Simulation summary

1. product complex of the gas-phase abstraction TiCpCl3 + H → TiCpCl2 + HCl, doublet state: PBE0-D3(BJ)//ωB97X-D3(BJ) (remark: not checked against measurements) enthalpy at 298 K relative to the separated reactants -110.3 kJ/mol